Computed values

The reaction [C4H10O3P]H* + HfCl4 → [C4H10O3P]HfCl3* + HCl at a full inhibitor layer of butylphosphonic acid (bound by BuPO3H2 + OH* → PC4H10O3* + H2O; 4.5 per nm²), less one molecule per cell, on hydroxylated monoclinic ZrO2(-111) facet bearing 4.5 bridging OH groups per square nanometer (cell footprint 1.33 nm²) was studied in optB88-vdW//r²SCAN+rVV10 (remark: not checked against measurements; an unconfirmed saddle; the reference layer relaxed to a lower form), where its transition-state energy (relative to the separated reactants) equals -0.11 eV and its activation barrier (from the adsorbed state) equals 0.60 eV.
Within rev-vdW-DF2 with HSE06 band edges, Pd at the W position (PdW) in 2H-WSe2 (space group P6_3/mmc) (μi = μi(pure element) for every species) (remark: not checked against measurements) is found to have a formation energy with Fermi level in mid gap of 3.49 eV and a most stable charge with Fermi level in mid gap of 0.00 e.
Within HSE06 (partly with r²SCAN force constants) + T-matrix and Boltzmann transport, Ge at the Al position (GeAl) in AlN (direction-averaged, q = -1, n_def = 1e20 cm⁻³, carrier-phonon scattering not included) (remark: the same calculation in r2SCAN missed its lab check on dopants that give free carriers; the defect's scattering is probably a little low) is found to have a reduction of the lattice thermal conductivity at 300 K of 69 % and an added thermal resistivity at 300 K of 6.6 m K/kW.
Within ωB97M(2)//PBE0-D3(BJ), the gas-phase reaction SnCl3(OiPr) → SnHCl3 + Me2CO (remark: not checked against measurements) is found to have a reaction enthalpy at 298 K of 74.7 kJ/mol.
Within r²SCAN-D4//ωB97X-D3(BJ), the gas-phase dissociation SiMe2(OMe) → SiMe2 + OCH3 (remark: not checked against measurements) is found to have a bond dissociation energy at 0 K of 3.85 eV.
gaseous IrH(NH2)Cl3 was studied in ωB97M-V//ωB97X-D3(BJ) (remark: a ground state's spin is unsure; strong spin-orbit coupling is left out), where its energy of the triplet relative to the singlet equals 2.9 kJ/mol.
Within B2GP-PLYP-D3(BJ)//ωB97X-D3(BJ), the gas-phase dissociative ionization e⁻ + n-C6H14 → CH3CH2CH2CH2CH2 + CH3⁺ + 2 e⁻ (parent molecule: hexane) (remark: this method's mean absolute error is over its lab check's limit) is found to have a thermochemical threshold energy at 0 K of 13.46 eV.
hydrolytic Si–N scission by the acid H3O⁺(aq) in a Si(NH2)2(OH)-N(SiH3)2 cluster representing silicon nitride (microsolvated by 3 extra waters, 1 mol/L etchant, associative route) was studied in ωB97M-V/SMD//B3LYP-D4 (remark: this method missed its lab check; probably overstates the barrier, as another protonated group would leave first; ωB97M-V's Si-N barriers are far below those from measured etch rates), where its Gibbs energy barrier at 25 °C (largest rise from the reactants or any minimum reached first) equals 73.5 kJ/mol and its log10 of the Eyring rate per bond in s⁻¹ (25 °C, 1 mol/L of etchant) equals -0.1.
Within r²SCAN, P in fcc Ir (at the Σ3 (111)[1-10] coherent twin STGB) (substitutional solute on the Ir site, 1.3 atoms nm⁻²) is found to have a shortest P-Ir distance of 2.39 Å, a Bader charge of the P solute of 0.16 e and an expansion normal to the boundary, relative to the clean one of 0.00 Å.
C–H bond scission in C5H6* to give C5H5* and H* on Mo(110) was studied in harmonic transition-state theory on optB88-vdW//rev-vdW-DF2 (remark: the same calculation in rev-vdW-DF2 missed its lab check on barriers), where its log10 of the forward rate constant in s⁻¹ (200 °C) equals 11.2, its log10 of the forward rate constant in s⁻¹ (300 °C) equals 11.6, its log10 of the forward rate constant in s⁻¹ (400 °C) equals 11.9, its log10 of the backward rate constant in s⁻¹ (300 °C, per site at unit coverages) equals 4.7 and its log10 of the reaction probability per collision from the gas (300 °C) equals 0.0.
Pd/Si-terminated Fe2P-type Pd2Si(0001) under a thin melt-quenched Al2O3 layer (layer of 52 atoms per nm², mean of 2 samples, cut with its top layer 1.75 Å above the next (Pd/Si) layer, termination variant 1, 145 Å² surface cell) was studied in r²SCAN (remark: a learned potential made the layer), where its mean Pd-Al bond length between added atoms and the substrate equals 2.63 Å, its mean Pd-O bond length between added atoms and the substrate equals 2.31 Å, its mean Si-Al bond length between added atoms and the substrate equals 2.73 Å and its mean Si-O bond length between added atoms and the substrate equals 1.70 Å.
Within RPBE//rev-vdW-DF2, Ta(N(CH3)2)2N adsorbed on N-terminated ε-TaN(10-11) (remark: the same calculation in rev-vdW-DF2 missed its lab check) is found to have a formation energy (against Ta(s), CH4(g), NH3(g) and H2(g)) of 1.73 eV.
An added C atom (bonded to 1 N at 1.32 Å and 3 Ti at 1.99 to 2.34 Å; in the electrode's outer plane) at interstitial C (in the electrode's outer plane) in a stack of amorphous HfO2 sandwiched between TiN(001) electrodes with 5.2 additional O atoms/nm² was studied in r²SCAN (remark: one small model of the interface; the stack has a lower, rebuilt form; includes a wider rearrangement of the stack; atoms move off their sites), where its Bader charge of C (ground state) equals -0.45 e.
Within r²SCAN, antimony substituted for silicon at the Σ11 (113)[1-10] symmetrical tilt grain boundary in fluorite-structured CoSi2 (one impurity atom per 0.94 nm²) (remark: not checked against measurements) is found to have a segregation energy from a substitutional site in bulk CoSi2 (negative if bound) (most stable site) of -0.62 eV.
the gas-phase ion-pair formation e⁻ + Rh(Me-amd)(C2H4)2 → Rh(Me-amd)(C2H4)⁻ + C2H4⁺ + e⁻ (Me-amd: N,N'-dimethylacetamidinato) was studied in ωB97M-V//ωB97X-D3(BJ) (remark: not checked against measurements), where its thermochemical threshold energy at 0 K equals 10.95 eV.
N diffusing interstitially in Fe (space group Im-3m) (ferromagnetic state) was studied in RPBE + harmonic transition-state theory (remark: this method missed its lab check on diffusivities), where its log10 of the diffusivity in m²/s (100 °C) equals -17.4, its log10 of the diffusivity in m²/s (400 °C) equals -12.8, its log10 of the diffusivity in m²/s (800 °C) equals -10.6, its activation energy of diffusion (Arrhenius slope at 400 °C) equals 0.77 eV and its log10 of the diffusion prefactor D0 in m²/s (400 °C) equals -7.0.